WMo2Cr in P4/mmm, (110) slab, t_film = 6.5 Å; DFT-PBEsol; WF 4.81 eV
ordered Hf0.5Zr0.5Ag in P4mm, (110) slab, t_film = 4.8 Å; DFT-PBEsol; WF 4.16 eV
PdCu2Al in F-43m, (110) surface, 8.3 Å film; vdW-DF-cx; WF 4.76 eV
Mg3Y3RhPd2 in P-62m, (10-10) slab, t_film = 6.3 Å; r2SCAN+D3(BJ)-ATM; WF 3.20 eV